Calculated properties

formula	system	theory	remark	net Ru growth per cycle (100 °C) [atoms/nm²]	net Ru growth per cycle (200 °C) [atoms/nm²]
thermal ALD of Ru on Ru(10-11) from Ru(C6H6)(chd), then O3	doses: 10 Pa for 2 s then 100 Pa for 10 s, with 5 s purges, chd: 1,3-cyclohexadiene	a mean-field microkinetic model on optB88-vdW//rev-vdW-DF2 (worse than guessing on published processes)	this model missed its lab check; the model has no sink for the precursor's carbon, so any that stays limits growth; saturation is unsure, as dense layers rebuild the surface; no growth of Ru, with solid RuO2 favoured; that may be false, as this functional puts deposition too far uphill	0.00	0.00